Calculated properties

With RPBE-D3//r²SCAN+rVV10, we obtain for bare m-HfO2(-111) with adsorbed SnCl4 (associative (non-dissociative) adsorption at 0.76 nm⁻²) (remark: not checked against measurements) an adsorption energy (negative if bound) of -1.99 eV.

Calculations on a surface O atom (bonded to H and 2 Al, and to Al of the adsorbate; donating 2 H bonds to O; level with the adsorbate-free surface's top heavy atom; one of 2 alike) beside the adsorbed product of the step O-AlMe(OiPr)* + O3 → O-Al(OiPr)(OOOMe)* (earlier: AlMe2(OiPr) monomer binds at O-H and loses Me as CH4) on α-Al2O3 (0001) (hydroxylated, bridging OH: 15.3 nm⁻²) (adsorbed at an areal density of 0.73/nm²) with r²SCAN+rVV10 (remark: the product may have lower forms) yield an O–H bond length of 0.98 Å, a shortest O–Al bond of 1.89 Å, a longest O–Al bond length of 1.98 Å, an O–Al(ads) bond length of 2.06 Å and a closest H···O contact among donated hydrogen bonds of 2.02 Å.

Calculations on the reaction Ge-Se + H2S → Ge-SH + H-Se of one molecule with one Ge-Se bond in GeSe2 with an amorphous structure (unreacted molecule beside one Ge–Se bond (2.4 Å, chosen for a low saddle-point energy), Ge under attack 4-fold coordinated by Se, leaving Se 2-fold by Ge at 81° to the bond) with r²SCAN+rVV10 (remark: a learned potential made the glass) yield an internuclear distance r between the attacked germanium and the leaving selenium of 2.40 Å, a Ge···S separation of the attacked centre and the guest molecule's S of 3.92 Å, a distance between the S of the molecule and the transferred H of 1.35 Å and an interatomic distance between the departing Se and the migrating H of 4.12 Å.

Calculations on the reaction Ni(Me-amd)2* + H* → Ni(Me-amd)* + HMe-amd* on Al-terminated Ni2Al3(10-11) (HMe-amd: N,N'-dimethylacetamidine, Me-amd: N,N'-dimethylacetamidinate) with rev-vdW-DF2 (remark: the saddle is only one stage's, and another may be higher; a lower path, on which other bonds change too, may exist; the barrier may be far too high, as the path may not begin at the reactant's lowest pose; DFT didn't follow the whole path) yield a length of the breaking Ni-N bond in the transition state of 1.99 Å, a TS N···H distance (bond formation) of 1.53 Å, a magnitude of the imaginary frequency at the transition state in the rigid-slab approximation of 1159 cm-1, a net Bader charge of the adsorbate at the transition state of -4.13 e and a ΔZPE‡ (forward) of -0.06 eV.

Calculations on the reaction SiH3CH3* → CH3* + SiH3* on Si-terminated CoSi2(111) precovered with 5.4 Co per nm² (1.12 nm² cell) with r²SCAN+rVV10//rev-vdW-DF2 (remark: not checked against measurements; may include the slab's own magnetism; an adsorbed state may be short-lived; it may split as it lands; the program warned about an electronic state) yield a reaction energy at infinite separation of the adsorbed species of -0.73 eV.

With r²SCAN on HSE06 geometries, we obtain for the complex formed by substitutional Y on the Zr site and substitutional La on the Zr site in zircon (ZrSiO4) (charge 0, spin 1, about C1 symmetry, nucleus: O with 1 Si at 1.65 Å and 2 Zr at 2.18 to 2.30 Å, 2.27 Å from the atom with the most spin) (remark: the defect's images may have set the spin's place; in a test radical the isotropic part was over 25% off the all-electron value) a ¹⁷O isotropic hyperfine coupling constant of -29.7 MHz and a ¹⁷O anisotropic hfi parameter (A∥ − a)/2 of -24.8 MHz.

With transition-state theory on HSE06-D3(BJ)//r²SCAN+rVV10, we obtain for the reaction O-SiH2(NHtBu)* + H2O2 → O-SiH(NHtBu)(OH)* + H2O (oxidant's insertion; following O-H* + SiH2(NHtBu)2 → O-SiH2(NHtBu)* + tBuNH2; the grafted Si is bonded to one O of the surface) on α-cristobalite SiO2(101) slab with 4.9 single Si–OH groups per square nanometer of surface (1.63 nm² surface cell) (remark: not checked against measurements) a log10 of the rate constant (s⁻¹) for reaction from the adsorbed state at 300 °C of -1.7 and a log10 of the rate constant (s⁻¹) for reaction from the adsorbed state at 400 °C of 0.3.

Calculations on inward diffusion of N at the Mo(100) surface (the most weakly bound atom of an adsorbed layer of 10.1 N atoms/nm² (8 per cell), with the others left on the surface, from its most stable site up to 2.15 Å deep to that 2.15 to 4.3 Å deep) with BEEF-vdW + harmonic transition-state theory on rescaled rev-vdW-DF2 geometries and vibrations (remark: not checked against measurements) yield a log₁₀[k(200 °C)/s⁻¹] of -6.5, a log₁₀[k(300 °C)/s⁻¹] of -3.1 and a log₁₀[k(400 °C)/s⁻¹] of -0.8.

Calculations on Hf(cyclo[C(CH2)CHCHCHCH])(CH3O)(MeCp)(CH3) adsorbed on Hf/N-terminated HfN(100) with RPBE//rev-vdW-DF2 (remark: the same calculation in rev-vdW-DF2 missed its lab check; an adsorbate's ring lies on the surface, and has nearly left its metal) yield a formation energy referenced to solid Hf and gas-phase CH4, H2O and H2 of 13.63 eV.

Calculations on one NH3 molecule in amorphous SiO2 (OH/Si = 1/6, modeled as Si36O75H6) (saddle point at a single cell's diffusion bottleneck, whose center is 2.04 Å from the closest atom of the guest-free glass, closest contact d(H–O) = 2.18 Å) with r²SCAN+rVV10 (remark: the glass is a bond-switching model; one of the path's saddles is unconfirmed, so the barrier may be too low; a lower path may be missing) yield a guest harm. vib. freq. (highest, glass fixed) of 3550 cm-1, a harmonic wavenumber ν̃ of the 2nd highest guest mode in a rigid glass matrix of 3530 cm-1, a 3rd highest guest harmonic frequency in the frozen-host approximation of 3430 cm-1, a 4th highest harmonic normal-mode frequency of the gas species with the glass network fixed of 1660 cm-1, a 5th highest harmonic normal-mode frequency of the gas species with the glass network fixed of 1630 cm-1 and a 6th highest harmonic normal-mode frequency of the gas species with the glass network fixed of 1120 cm-1.

Calculations on Ta self-diffusion along the Σ11 (332)[1-10] symmetric tilt grain boundary in bcc Ta with RPBE (remark: the same calculation in r2SCAN missed its lab check) yield a V_Ta migration barrier along [1-10] of 1.02 eV, a V_Ta migration barrier along [11-3] of 0.46 eV, a Ta self-interstitial migration energy along [1-10] of 0.63 eV and a Ta self-interstitial migration energy along [11-3] of 0.71 eV.

With r²SCAN, we obtain for an O atom (bonded to 3 In; 2.95 Å from the defect) at interstitial H (charge -1; as H on metal; nearest metals In at 1.9 Å, In at 2.0 Å, In at 2.9 Å, In at 3.1 Å and In at 3.3 Å) in amorphous oxide of In and Zn in the atomic ratio 5:1 (remark: not checked against measurements; a learned potential made the glass; usually not the lowest form at this charge; includes a lasting rearrangement of the glass; without the cell's charged background, about 0.2 eV higher per unit of positive charge; with the core hole its sign may differ) an initial-state O 1s core-level binding energy shift relative to the O average in the defect-free film of -0.32 eV and a change in the atom's initial-state O 1s binding energy on introducing the defect of 0.02 eV.

With rev-vdW-DF2, we obtain for Mo(CO)6 adsorbed on the (110) facet of tetragonal-phase MoSi2 terminated by molybdenum and silicon a nearest surface Mo distance from adsorbate C of 2.33 Å, a nearest surface Mo distance from adsorbate O of 2.27 Å, a maximum Mo-C bond length within the adsorbate of 2.12 Å and a maximum C-O bond length within the adsorbate of 1.21 Å.

Calculations on a C atom (bonded to 2 H, N and C; one of 4 alike) of intact adsorbed SiH2(NEt2)2 on OH-terminated m-ZrO2(-111) (4.5 bridging OH nm⁻²) (adsorbed at an areal density of 0.75/nm²) with r²SCAN+rVV10 (remark: a bond of the surface opens) yield a C–H bond length of 1.09 Å, a C–N bond length of 1.48 Å, a r(C-C) of 1.52 Å and a vertical position with respect to the top non-H surface atom prior to adsorption of 1.5 Å.

Calculations on wurtzite GaN with Gd on 33.3% of the cation sites ((0001) film at 0% biaxial strain, one quasi-random Ga32Gd16N48 cell, uniform polarization reversal through the layered hexagonal structure) with GGA-PBEsol (remark: not checked against measurements) yield a switching barrier Eb of 330.4 meV per formula unit and a total energy change on polarization reversal with the dopant configuration frozen of 0.9 meV per formula unit.

With r²SCAN+rVV10, we obtain for the reaction CCTBA → CO* + C11H10Co2O5* (dissociative adsorption) on bare Rh(111) (0.99 nm² cell) (remark: this method missed its lab check on barriers; other bonds change too; r2SCAN+rVV10's magnetism here may be an artefact) a barrier for the reverse reaction of 1.86 eV.

With a mean-field microkinetic model on rev-vdW-DF2 (worse than guessing on published processes), we obtain for thermal ALD of Ni on Ni(111) from Ni(iPr-dad)2, then O2, then NH3 (doses: 10 Pa for 2 s then 100 Pa for 10 s then 100 Pa for 10 s, with 5 s purges, iPr-dad: 1,4-diisopropyl-1,4-diazabutadiene) (remark: this model missed its lab check; may miss an oxide, with no Hubbard U; the model has no sink for the precursor's carbon, so any that stays limits growth; saturation is unsure, as dense layers rebuild the surface; no growth of Ni, with solid C favoured; that may be false, as this functional puts deposition too far uphill) a net GPC (Ni, 100 °C) of 0.00 atoms/nm².

Calculations on a regular Si-Si bond with added 2 H near the interface of SiO2 on relaxed Si0.25Ge0.75(001) (z = 0.7 Å into Si0.25Ge0.75, with z = 0 at interface 2) with HISS (remark: one site in one model; one charge is only metastable; the passivant doesn't stay bonded at the defect; the defect moves or rebonds away from this site; the same calculation in HSE06 missed its lab check) yield an energy of the +2/+1 transition level relative to the valence-band edge of Si0.25Ge0.75 of -0.12 eV and an energy of the +1/0 transition level relative to the valence-band edge of Si0.25Ge0.75 of -2.60 eV.

With r²SCAN on r²SCAN+rVV10 geometries, we obtain for a free-standing (0001) film of 6 cation layers cut from wurtzite (P63mc) ZnO (2×2 cell, with 4 × (Cl⁻ added on the positive face and H⁺ added on the negative face) per 36 Å² cell) (remark: not checked against measurements; some molecules are loosely bound and turn easily; sensitive to the arrangement of H) a vacuum level of the positively polarized surface relative to the negatively polarized surface of 3.17 eV.

Calculations on an H atom (of a hydroxyl; nearest O at 0.987 and 1.78 Å; its O has Zn at 1.94 Å (which has 4 O), In at 2.06 Å (5 O)) at interstitial H (charge +1; as a hydroxyl; nearest metals Zn at 2.5 Å, In at 2.7 Å, Zn at 2.7 Å, In at 2.8 Å and In at 3.5 Å) in amorphous In-Ga-Zn-O (In:Ga:Zn = 2:1:2) with HSE06 on r²SCAN geometries (remark: such values missed their lab check, which had only other elements; a learned potential made the glass; includes a lasting rearrangement of the glass) yield a ²H quadrupole coupling C_Q (eQV_zz/h) of 0.225 MHz and a ηQ of 0.09.

Calculations on the reaction Si-Si + HBr → Si-Br + H-Si of one molecule with one Si-Si bond in non-crystalline SiOₓ of composition x = 1.75 (Si40O70 cell) (bond length 2.3 Å (site chosen for a low product energy), attacked Si bonded to 3 O and 1 Si, leaving Si bonded to 3 O and 1 Si, angles to the bond 110°, 110° and 111°) with PBE0-D3(BJ) on r²SCAN+rVV10 geometries (remark: the same calculation in r2SCAN+rVV10 missed its lab check on reaction energies; the glass is a bond-switching model) yield a ΔE_rxn (vs. free molecule + empty glass, negative = favourable) of -0.71 eV.

Calculations on an O atom (bonded to 3 In and 1 Zn; 3.83 Å from the defect) at interstitial H (charge +1; as a hydroxyl; nearest metals Zn at 2.4 Å, Zn at 2.5 Å, Zn at 2.5 Å, In at 2.6 Å and In at 2.7 Å) in amorphous In-Ga-Zn-O (In:Ga:Zn = 5:1:3) with r²SCAN (remark: not checked against measurements; a learned potential made the glass; the structure isn't a minimum in HSE06; includes a lasting rearrangement of the glass; without the cell's charged background, about 0.2 eV higher per unit of positive charge; with the core hole its sign may differ) yield an initial-state O 1s core-level binding energy shift relative to the O average in the defect-free film of 0.47 eV and a change in the atom's initial-state O 1s binding energy on introducing the defect of 0.11 eV.

With r²SCAN, we obtain for a Zn atom (bonded to 4 O and 1 H; to 4 O without the defect; 1.86 Å from the defect) at interstitial H (charge -1; as H on metal; nearest metals Zn at 1.7 Å, Zn at 1.8 Å, Zn at 1.9 Å, Ga at 3.5 Å and In at 3.5 Å) in amorphous In-Ga-Zn oxide (In:Ga:Zn = 2:1:3) (remark: not checked against measurements; a learned potential made the glass; usually not the lowest form at this charge; includes a lasting rearrangement of the glass; without the cell's charged background, about 0.2 eV higher per unit of positive charge; with the core hole its sign may differ) an initial-state Zn 1s core-level binding energy shift relative to the Zn average in the defect-free film of 0.05 eV and a change in the atom's initial-state Zn 1s binding energy on introducing the defect of 0.59 eV.

Calculations on a near-interfacial V_O center in the SiO2 (amorphous)/β-Ga2O3(-201) stack (site 2.9 Å inside β-Ga2O3, measured from interface 1, coordinated by 4 Ga) with r²SCAN (remark: one site in one model; not converged with the cell's size; the same calculation in HSE06 missed its lab check) yield a (+2/0) CTL referenced to the VBM of β-Ga2O3 of 2.08 eV and a (0/-2) CTL referenced to the VBM of β-Ga2O3 of 2.87 eV.